Calculated properties

| Compound | Space group | Case | Functional | Remark | Result |
|---|---|---|---|---|---|
| Ag4AuSn | C2/m | - | r2SCAN | - | density of states within about 0.4 eV of the Fermi energy 0.269 states/eV per atom; enthalpy of mixing ΔH_mix from the C2/m end members Ag₅Sn and Au₅Sn -29.13 meV atom⁻¹ |
| Sn₄S₆SeTe | No. 156 | Ta substituting for Sn (Ta_Sn) (site 4 of 4), 1-in-16 replacement | LDA | - | density of states within about 0.4 eV of the Fermi energy 0.195 states/eV per atom |
| Cs2NbBr2I4 | I4/mmm | Ta substituting for Nb, 1 in 4 | r2SCAN | - | density of states within about 0.4 eV of the Fermi energy 0.759 states/eV per atom |
| V₂S₃ (vanadium(III) sulfide) | No. 2 | Cl substituting for S (Cl_S) (site 2 of 3), 1-in-18 replacement | PBEsol | - | density of states within about 0.4 eV of the Fermi energy 0.607 states/eV per atom; spin polarisation in the vicinity of the Fermi level 11.95 %; M_tot per cell 6.364 μB; largest single-site spin moment (m_max) 1.564 μB |
| CuSbSnS₄ | No. 74 | neutral Cu self-interstitial (Cuᵢ), supercell of 28 atoms | PBEsol | - | density of states within about 0.4 eV of the Fermi energy 0.224 states/eV per atom |
| Hf₅Te₄ | No. 87 | La substituting for Hf (La_Hf) (13-fold site), with 6.67% lanthanum | HSE12s | - | density of states within about 0.4 eV of the Fermi energy 0.512 states/eV per atom |
| La₂Rh₃PdGa₄ | No. 21 | Sn substituting for Ga (Sn_Ga) (site 1 of 3), 1-in-12 replacement | HSE06 | - | density of states within about 0.4 eV of the Fermi energy 0.494 states/eV per atom |
| Zr2Ti3NbN6 | P3m1 | neutral Ti-on-Nb antisite, 48-atom cell | r2SCAN | doubtful: the cells may differ in a second way, such as a distortion that only some of them made, so their differences needn't come from the stated change | density of states within about 0.4 eV of the Fermi energy 0.385 states/eV per atom |
| Cu10Sn3 | P63/m | Au substituting for Cu (site 2 of 4), 1 in 20 | r2SCAN | - | density of states within about 0.4 eV of the Fermi energy 0.221 states/eV per atom |
| Ti₅Te₄ | No. 87 | Ce substituting for Ti (Ce_Ti) (12-fold site), 1-in-15 replacement | PBEsol | - | density of states within about 0.4 eV of the Fermi energy 0.856 states/eV per atom |
| MgZrGa₂ | No. 123 | Zn substituting for Ga (Zn_Ga), 1-in-16 replacement | r2SCAN | - | density of states within about 0.4 eV of the Fermi energy 0.287 states/eV per atom |
| CoNiB2 | Amm2 | - | HSEsol | - | density of states within about 0.4 eV of the Fermi energy 0.301 states/eV per atom |
| Sc₂Cu₂In | No. 127 | Ni substituting for Cu (Ni_Cu), 1-in-12 replacement | r2SCAN | - | density of states within about 0.4 eV of the Fermi energy 0.629 states/eV per atom |
| Ca₂RuRh₃Si₄ | No. 115 | Ir substituting for Rh (Ir_Rh) (site 2 of 3), 1-in-12 replacement | r2SCAN | - | density of states within about 0.4 eV of the Fermi energy 0.357 states/eV per atom |
| TiAl3 | P63/mmc | neutral He interstitial, 48-atom cell | LDA | - | density of states within about 0.4 eV of the Fermi energy 0.560 states/eV per atom |
| enargite-type Cu₃SbS₄ | - | Pb substituting for Cu (Pb_Cu) (site 1 of 2), 1-in-12 replacement | BEEF-vdW | - | density of states within about 0.4 eV of the Fermi energy 0.385 states/eV per atom |